Computed values

formula; case; functional; remark; atomic s spin population ρs in the PAW sphere [electrons]; p contribution to the atom's net spin in its projector augmented-wave (PAW) sphere [electrons]; d contribution to the atomic spin moment inside the PAW sphere [electrons]
a-InGaZnO4 at a low density of 5.24 g/cm³; "Zn atom (neighbours O at 1.90, 1.93 and 2.13 Å; nearest metal Ga at 2.75 Å; 1.7 Å from the defect) at an O vacancy (charge +1; the missing O was bonded to 1 In and 2 Zn; nearest metals Zn at 1.7 Å, In at 2.2 Å, Zn at 2.3 Å, Zn at 3.7 Å and In at 4.0 Å)"; HSE06 on r2SCAN geometries; "a learned potential made the glass; this form is never the stable one in HSE06"; 0.036; 0.041; 0.006